Compound, System, Theory, Remark, Equivalent sphere diameter below which it is more stable than the monoclinic (P21/c) phase (at that phase's density) [nm]
Wulff-shaped particle of tetragonal (P42/nmc) HfO2, "with water at a chemical potential of -1.5 eV from a free molecule's energy at 0 K, from bulk and surface energies alone", PBEsol on r2SCAN+rVV10 geometries, the same calculation in r2SCAN+rVV10 missed its lab check; rough under about 2 nm, 0.85